First-principles data

Crystal & Symmetry & Case & Method & Result \\
\hline
MgZn3O4 & I4/mmm & (100) surface & r2SCAN & specific surface energy 0.91 J/m2 \\
orthorhombic Zr$_3$ZnO & Cmcm, #63 & - & r2SCAN & shear modulus μ 81.3 GPa; tensile modulus 205 GPa \\
hexagonal Nb$_4$GaC$_2$(10$\bar{1}$0) slab & P6$_3$/mmc, #194 & - & r2SCAN & workfunction 4.18 eV \\
tetragonal CaRh$_2$Ge$_2$ & I4/mmm, #139 & - & r2SCAN & shear modulus μ 63 GPa; tensile modulus 160 GPa \\